{"compound": "monoclinic Bi₂YNa₃S₆", "space_group": "C2/m", "method": "r2SCAN shifted to the HSE06 gap + spin-orbit coupling", "calculated blueshift of the absorption onset from the bandgap [eV]": 0.28, "E_onset (direct absorption, α = 10/μm) [eV]": 2.55, "absorption coefficient at 589 nm from direct transitions [per μm]": 0.00, "ideal PCE at 0.5 μm absorber thickness (direct transitions only) [%]": 12.8}
{"compound": "triclinic Ti₁₀BaO₂₀", "space_group": "P-1", "method": "r2SCAN+U shifted to the HSE06 gap", "calculated blueshift of the absorption onset from the bandgap [eV]": 0.09, "E_onset (direct absorption, α = 10/μm) [eV]": 1.50, "ideal PCE at 0.5 μm absorber thickness (direct transitions only) [%]": 29.0}
{"compound": "rhombohedral CrTlLi₂Br₆", "space_group": "R3", "method": "r2SCAN+U+rVV10 shifted to the HSE06 gap", "calculated blueshift of the absorption onset from the bandgap [eV]": 0.15, "E_onset (direct absorption, α = 10/μm) [eV]": 2.45, "absorption coefficient at 589 nm from direct transitions [per μm]": 0.00, "ideal PCE at 0.5 μm absorber thickness (direct transitions only) [%]": 11.1}
{"compound": "monoclinic Ag₃Y₂SbSe₆", "space_group": "C2/m", "method": "r2SCAN shifted to the HSE06 gap", "calculated blueshift of the absorption onset from the bandgap [eV]": 0.72, "E_onset (direct absorption, α = 10/μm) [eV]": 2.15, "absorption coefficient at 589 nm from direct transitions [per μm]": 6.4, "ideal PCE at 0.5 μm absorber thickness (direct transitions only) [%]": 15.3}
{"compound": "KFeCr2O7(O2)", "space_group": "P21/m", "method": "r2SCAN+U shifted to the HSE06 gap", "calculated blueshift of the absorption onset from the bandgap [eV]": 0.53, "E_onset (direct absorption, α = 10/μm) [eV]": 2.40, "absorption coefficient at 589 nm from direct transitions [per μm]": 3.7, "ideal PCE at 0.5 μm absorber thickness (direct transitions only) [%]": 19.5}
{"compound": "rhombohedral Bi₆AtO₁₂", "space_group": "R-3", "method": "r2SCAN+rVV10 shifted to the HSE06 gap", "calculated blueshift of the absorption onset from the bandgap [eV]": 0.32, "E_onset (direct absorption, α = 10/μm) [eV]": 1.66, "absorption coefficient at 589 nm from direct transitions [per μm]": 8.5, "ideal PCE at 0.5 μm absorber thickness (direct transitions only) [%]": 21.3}
{"compound": "Nd2Ti2O5S2", "space_group": "I4/mmm", "method": "r2SCAN shifted to the HSE06 gap", "remark": "4f levels left out", "calculated blueshift of the absorption onset from the bandgap [eV]": 0.79, "E_onset (direct absorption, α = 10/μm) [eV]": 3.75, "absorption coefficient at 589 nm from direct transitions [per μm]": 0.013, "ideal PCE at 0.5 μm absorber thickness (direct transitions only) [%]": 5.2}
{"compound": "rhombohedral AgTlNa₂Br₆", "space_group": "R3", "method": "r2SCAN+rVV10 shifted to the HSE06 gap", "calculated blueshift of the absorption onset from the bandgap [eV]": 0.22, "E_onset (direct absorption, α = 10/μm) [eV]": 2.03, "absorption coefficient at 589 nm from direct transitions [per μm]": 16, "ideal PCE at 0.5 μm absorber thickness (direct transitions only) [%]": 26.9}
{"compound": "monoclinic MnNaBr₄", "space_group": "C2/c", "method": "r2SCAN+U+rVV10 shifted to the HSE06 gap", "calculated blueshift of the absorption onset from the bandgap [eV]": 0.08, "E_onset (direct absorption, α = 10/μm) [eV]": 1.84, "absorption coefficient at 589 nm from direct transitions [per μm]": 21, "ideal PCE at 0.5 μm absorber thickness (direct transitions only) [%]": 29.2}
{"compound": "orthorhombic MnCa₂As₂", "space_group": "Cmc2₁", "method": "r2SCAN shifted to the HSE06 gap", "calculated blueshift of the absorption onset from the bandgap [eV]": 0.37, "E_onset (direct absorption, α = 10/μm) [eV]": 2.39, "absorption coefficient at 589 nm from direct transitions [per μm]": 0.68, "ideal PCE at 0.5 μm absorber thickness (direct transitions only) [%]": 16.4}
{"compound": "monoclinic AlSbI₆", "space_group": "C2/m", "method": "r2SCAN+rVV10 shifted to the HSE06 gap", "calculated blueshift of the absorption onset from the bandgap [eV]": 0.06, "E_onset (direct absorption, α = 10/μm) [eV]": 3.00, "absorption coefficient at 589 nm from direct transitions [per μm]": 0.00, "ideal PCE at 0.5 μm absorber thickness (direct transitions only) [%]": 8.0}
{"compound": "LiBi3O4I2", "space_group": "Amm2", "method": "r2SCAN shifted to the HSE06 gap + spin-orbit coupling", "calculated blueshift of the absorption onset from the bandgap [eV]": 0.34, "E_onset (direct absorption, α = 10/μm) [eV]": 2.98, "absorption coefficient at 589 nm from direct transitions [per μm]": 0.00, "ideal PCE at 0.5 μm absorber thickness (direct transitions only) [%]": 13.3}